formula	symmetry	functional	cell volume per atom [Å3/atom]
Sr3Cu2Zn2As4	P-3m1	SevenNet-l3i5 (machine-learned potential)	22.9